Relaxed structures from a DFT study of HfO2 (Pca21); polar orthorhombic structure, axes b < c < a, in shear on (110) along [001]

They can include metastable forms, forms that only their symmetry keeps from distorting, and reference structures, such as a clean host or a free molecule. Many lattices were held, and may come from another functional.

The crystal (4 Hf and 8 O atoms), relaxed in r2SCAN with its shear strain held at 1.4% and its other strains free:
12
Lattice="0.0511 3.7788 3.6261 0.0504 -3.4798 3.6261 5.0521 0 0" pbc="T T T"
O 3.095 0.257 0.743
Hf 1.275 -0.804 1.084
O 0.579 1.142 1.589
Hf 3.821 0.836 2.665
O 5.083 -0.997 2.803
O 2.558 -0.873 2.92
O 5.107 1.166 4.327
O 2.583 1.291 4.451
Hf 1.32 -0.534 4.591
O 3.157 -0.842 5.664
Hf 3.865 1.107 6.159
O 0.642 0.046 6.519

The crystal (4 Hf and 8 O atoms), relaxed in r2SCAN with its shear strain held at 3.5% and its other strains free:
12
Lattice="0.1285 3.7795 3.6267 0.1254 -3.4812 3.6267 5.0536 0 0" pbc="T T T"
O 3.115 0.263 0.751
Hf 1.304 -0.802 1.074
O 0.614 1.143 1.584
Hf 3.88 0.836 2.666
O 5.142 -1 2.798
O 2.621 -0.876 2.918
O 5.204 1.158 4.322
O 2.68 1.288 4.457
Hf 1.416 -0.533 4.596
O 3.27 -0.843 5.672
Hf 3.991 1.111 6.154
O 0.77 0.046 6.528

The crystal (4 Hf and 8 O atoms), relaxed in r2SCAN with its shear strain held at 7% and its other strains free:
12
Lattice="0.2625 3.7839 3.6295 0.2459 -3.4861 3.6295 5.0602 0 0" pbc="T T T"
O 3.144 0.286 0.764
Hf 1.357 -0.797 1.047
O 0.665 1.147 1.563
Hf 3.985 0.837 2.671
O 5.246 -1.01 2.772
O 2.732 -0.874 2.922
O 0.316 1.132 4.311
O 2.854 1.286 4.482
Hf 1.588 -0.533 4.614
O 3.447 -0.844 5.71
Hf 4.211 1.121 6.153
O 0.973 0.036 6.547

The crystal (4 Hf and 8 O atoms), relaxed in r2SCAN with its shear strain held at 5.25% and its other strains free:
12
Lattice="0.1942 3.7811 3.6276 0.1869 -3.4835 3.6276 5.056 0 0" pbc="T T T"
O 3.13 0.271 0.757
Hf 1.33 -0.8 1.063
O 0.641 1.144 1.576
Hf 3.931 0.837 2.668
O 5.193 -1.005 2.789
O 2.675 -0.877 2.918
O 0.232 1.148 4.317
O 2.765 1.286 4.467
Hf 1.5 -0.533 4.602
O 3.361 -0.844 5.686
Hf 4.099 1.115 6.153
O 0.874 0.042 6.536

The crystal (4 Hf and 8 O atoms), relaxed in r2SCAN with its shear strain held at 6.12% and its other strains free:
12
Lattice="0.2279 3.7824 3.6285 0.2164 -3.4848 3.6285 5.0578 0 0" pbc="T T T"
O 3.137 0.278 0.76
Hf 1.343 -0.798 1.055
O 0.654 1.146 1.57
Hf 3.957 0.837 2.669
O 5.219 -1.007 2.782
O 2.702 -0.876 2.92
O 0.273 1.141 4.314
O 2.809 1.286 4.474
Hf 1.543 -0.533 4.607
O 3.404 -0.844 5.696
Hf 4.155 1.118 6.153
O 0.924 0.039 6.542

The crystal (4 Hf and 8 O atoms), relaxed in r2SCAN with its shear strain held at 9.19% and its other strains free:
12
Lattice="0.3726 3.801 3.6399 0.297 -3.4837 3.6399 5.0731 0 0" pbc="T T T"
O 3.155 0.333 0.775
Hf 1.4 -0.783 1.014
O 0.686 1.167 1.532
O 5.302 -1.016 2.702
Hf 4.071 0.835 2.684
O 2.802 -0.852 2.939
O 0.433 1.085 4.305
O 2.988 1.302 4.525
Hf 1.725 -0.527 4.663
O 3.538 -0.828 5.791
Hf 4.373 1.152 6.166
O 1.082 0.035 6.585

The crystal (4 Hf and 8 O atoms), relaxed in r2SCAN with its shear strain held at 8.75% and its other strains free:
12
Lattice="0.3423 3.7934 3.6351 0.2942 -3.4864 3.6351 5.0681 0 0" pbc="T T T"
O 3.154 0.314 0.772
Hf 1.388 -0.789 1.024
O 0.684 1.158 1.542
O 5.295 -1.016 2.731
Hf 4.048 0.836 2.678
O 2.789 -0.862 2.932
O 0.406 1.103 4.305
O 2.954 1.293 4.51
Hf 1.689 -0.53 4.642
O 3.524 -0.838 5.759
Hf 4.334 1.139 6.159
O 1.064 0.033 6.569

The crystal (4 Hf and 8 O atoms), relaxed in PBEsol with its shear strain held at 1.4% and its other strains free:
12
Lattice="0.05 3.7686 3.6188 0.0512 -3.4754 3.6188 5.0393 0 0" pbc="T T T"
O 3.09 0.248 0.743
Hf 1.267 -0.804 1.084
O 0.581 1.136 1.593
Hf 3.806 0.83 2.659
O 5.073 -0.996 2.807
O 2.555 -0.882 2.913
O 5.097 1.17 4.319
O 2.578 1.284 4.434
Hf 1.311 -0.534 4.58
O 3.151 -0.843 5.645
Hf 3.85 1.101 6.144
O 0.642 0.049 6.504

The crystal (4 Hf and 8 O atoms), relaxed in PBEsol with its shear strain held at 3.5% and its other strains free:
12
Lattice="0.1253 3.7688 3.619 0.1279 -3.4772 3.619 5.0406 0 0" pbc="T T T"
O 3.111 0.253 0.751
Hf 1.297 -0.802 1.074
O 0.617 1.136 1.588
Hf 3.865 0.831 2.66
O 5.133 -1 2.805
O 2.617 -0.885 2.91
O 0.151 1.163 4.313
O 2.674 1.28 4.44
Hf 1.407 -0.533 4.584
O 3.264 -0.845 5.652
Hf 3.975 1.103 6.139
O 0.77 0.047 6.512

The crystal (4 Hf and 8 O atoms), relaxed in PBEsol with its shear strain held at 7% and its other strains free:
12
Lattice="0.2534 3.77 3.6203 0.2533 -3.4842 3.6203 5.0468 0 0" pbc="T T T"
O 3.142 0.272 0.764
Hf 1.349 -0.8 1.048
O 0.669 1.137 1.567
Hf 3.968 0.831 2.661
O 5.24 -1.01 2.786
O 2.729 -0.886 2.911
O 0.314 1.142 4.301
O 2.843 1.272 4.464
Hf 1.572 -0.534 4.595
O 3.443 -0.851 5.684
Hf 4.191 1.108 6.135
O 0.973 0.034 6.527

The crystal (4 Hf and 8 O atoms), relaxed in PBEsol with its shear strain held at 5.25% and its other strains free:
12
Lattice="0.1892 3.7694 3.6196 0.1907 -3.48 3.6196 5.0432 0 0" pbc="T T T"
O 3.127 0.262 0.758
Hf 1.323 -0.801 1.062
O 0.644 1.137 1.579
Hf 3.916 0.831 2.661
O 5.186 -1.005 2.797
O 2.672 -0.886 2.91
O 0.232 1.154 4.307
O 2.758 1.277 4.451
Hf 1.489 -0.533 4.589
O 3.354 -0.847 5.666
Hf 4.082 1.106 6.137
O 0.872 0.042 6.519

The crystal (4 Hf and 8 O atoms), relaxed in PBEsol with its shear strain held at 6.12% and its other strains free:
12
Lattice="0.2211 3.7697 3.6198 0.2218 -3.4821 3.6198 5.0447 0 0" pbc="T T T"
O 3.135 0.266 0.761
Hf 1.336 -0.8 1.056
O 0.657 1.137 1.574
Hf 3.941 0.831 2.661
O 5.212 -1.007 2.793
O 2.7 -0.886 2.91
O 0.272 1.148 4.304
O 2.8 1.274 4.456
Hf 1.53 -0.534 4.591
O 3.398 -0.849 5.673
Hf 4.136 1.107 6.136
O 0.923 0.038 6.523

The crystal (4 Hf and 8 O atoms), relaxed in PBEsol with its shear strain held at 8.75% and its other strains free:
12
Lattice="0.3225 3.7721 3.6218 0.3112 -3.4889 3.6218 5.0525 0 0" pbc="T T T"
O 3.154 0.293 0.772
Hf 1.378 -0.797 1.025
O 0.69 1.14 1.548
Hf 4.025 0.83 2.664
O 0.245 -1.017 2.762
O 2.791 -0.882 2.915
O 0.4 1.121 4.293
O 2.935 1.269 4.483
Hf 1.663 -0.537 4.607
O 3.521 -0.853 5.72
Hf 4.307 1.113 6.136
O 1.065 0.02 6.538

The crystal (4 Hf and 8 O atoms), relaxed in PBEsol with its shear strain held at 10.06% and its other strains free:
12
Lattice="0.3866 3.7786 3.6269 0.3432 -3.4903 3.6269 5.062 0 0" pbc="T T T"
O 3.161 0.324 0.781
Hf 1.406 -0.791 0.998
O 0.699 1.149 1.523
O 0.276 -1.022 2.719
Hf 4.078 0.827 2.671
O 2.84 -0.871 2.926
O 0.472 1.09 4.287
O 3.018 1.273 4.51
Hf 1.747 -0.538 4.634
O 3.569 -0.848 5.777
Hf 4.406 1.128 6.143
O 1.124 0.01 6.556

The crystal (4 Hf and 8 O atoms), relaxed in PBEsol with its shear strain held at 9.63% and its other strains free:
12
Lattice="0.3651 3.7765 3.6251 0.3332 -3.4894 3.6251 5.0581 0 0" pbc="T T T"
O 3.159 0.311 0.777
Hf 1.395 -0.793 1.01
O 0.698 1.145 1.533
O 0.266 -1.02 2.737
Hf 4.059 0.829 2.668
O 2.822 -0.876 2.921
O 0.447 1.103 4.289
O 2.989 1.272 4.499
Hf 1.717 -0.537 4.623
O 3.556 -0.85 5.753
Hf 4.372 1.123 6.14
O 1.107 0.015 6.55

The crystal (4 Hf and 8 O atoms), relaxed in RPBE with its shear strain held at 1.4% and its other strains free:
12
Lattice="0.058 3.8612 3.6874 0.0458 -3.5214 3.6874 5.1351 0 0" pbc="T T T"
O 3.121 0.299 0.747
Hf 1.311 -0.802 1.095
O 0.565 1.179 1.583
Hf 3.899 0.867 2.705
O 5.171 -1.014 2.797
O 2.608 -0.829 2.982
O 0.066 1.155 4.389
O 2.637 1.35 4.57
Hf 1.36 -0.527 4.679
O 3.184 -0.836 5.795
Hf 3.946 1.152 6.267
O 0.628 0.047 6.64

The crystal (4 Hf and 8 O atoms), relaxed in RPBE with its shear strain held at 3.5% and its other strains free:
12
Lattice="0.1507 3.8702 3.6918 0.1094 -3.5183 3.6918 5.1382 0 0" pbc="T T T"
O 3.14 0.314 0.755
Hf 1.342 -0.792 1.082
O 0.6 1.189 1.578
Hf 3.964 0.868 2.714
O 5.223 -1.017 2.772
O 2.668 -0.825 2.987
O 0.165 1.136 4.386
O 2.744 1.358 4.582
Hf 1.468 -0.521 4.701
O 3.296 -0.825 5.818
Hf 4.082 1.17 6.267
O 0.758 0.056 6.66

The crystal (4 Hf and 8 O atoms), relaxed in RPBE with its shear strain held at 2.45% and its other strains free:
12
Lattice="0.1032 3.8646 3.689 0.0786 -3.5205 3.689 5.1363 0 0" pbc="T T T"
O 3.131 0.305 0.75
Hf 1.326 -0.798 1.089
O 0.583 1.183 1.581
Hf 3.93 0.867 2.709
O 5.198 -1.016 2.788
O 2.638 -0.828 2.983
O 0.115 1.147 4.387
O 2.69 1.353 4.574
Hf 1.413 -0.525 4.688
O 3.24 -0.832 5.804
Hf 4.014 1.159 6.266
O 0.694 0.051 6.648

The crystal (4 Hf and 8 O atoms), relaxed in RPBE with its shear strain held at 2.98% and its other strains free:
12
Lattice="0.1268 3.8675 3.6903 0.0944 -3.5196 3.6903 5.1372 0 0" pbc="T T T"
O 3.135 0.309 0.752
Hf 1.334 -0.796 1.086
O 0.591 1.186 1.579
Hf 3.947 0.868 2.712
O 5.211 -1.016 2.781
O 2.653 -0.826 2.985
O 0.14 1.142 4.386
O 2.717 1.355 4.578
Hf 1.44 -0.523 4.694
O 3.268 -0.829 5.81
Hf 4.048 1.164 6.267
O 0.726 0.053 6.654

The crystal (4 Hf and 8 O atoms), relaxed in RPBE with its shear strain held at 4.37% and its other strains free:
12
Lattice="0.206 3.8896 3.6995 0.1202 -3.5118 3.6995 5.1434 0 0" pbc="T T T"
O 3.146 0.337 0.758
Hf 1.363 -0.776 1.074
O 0.612 1.206 1.571
O 5.237 -1.017 2.733
Hf 4.001 0.873 2.725
O 2.69 -0.804 2.998
O 0.208 1.111 4.386
O 2.797 1.381 4.605
Hf 1.527 -0.51 4.731
O 3.336 -0.806 5.853
Hf 4.152 1.198 6.276
O 0.807 0.074 6.685
